Computed values

When an unsaturated Si bond (backing atoms Ge, Ge, O) in the vicinity of the boundary between HfO2/SiO2 and Si0.75Ge0.25(001) constrained to the Si in-plane lattice parameter (0.4 Å into the Si0.75Ge0.25 from interface 4, the lower (001) face of Si0.75Ge0.25 against SiO2, total charge 0, reaction: Si-F → bare Si + F in a nearby bond) is calculated with HSE06 + transition-state theory with a kT/h prefactor (remark: one path at one site in one model; the bonds that change differ from those named; not checked against measurements), the log10 of the forward rate in s⁻¹ at 125 °C is -19.7, the log10 of the forward rate in s⁻¹ at 400 °C is -6.2, the log₁₀ k₋ (k₋ in s⁻¹) at 125 °C is 4.4 and the log₁₀ k₋ (k₋ in s⁻¹) at 400 °C is 8.1.